Simulation summary

| Crystal | Space group | Functional | Hill-averaged shear modulus G$_H$ [GPa] | VRH Young's modulus [GPa] | ΔE relative to the rutile structure [meV atom⁻¹] | Polycrystalline Poisson's ratio ν (Hill average) | v$_L$ (polycrystal) [km s⁻¹] | measured |
|---|---|---|---|---|---|---|---|---|
| zirconium oxide (ZrO$_2$) | Pca2$_1$ | PBEsol | 104.6 | 269.0 | -58.63 | 0.286 | 7.582 | ZrO2 (baddeleyite, P21/c): shear modulus = 97 GPa; ZrO2 (phase not stated): Young's modulus = 190 GPa (298 K), Poisson's ratio = 0.3 (ceramic), longitudinal speed of sound = 7020 m/s (ceramic, sample density 5.70 g/cm3) |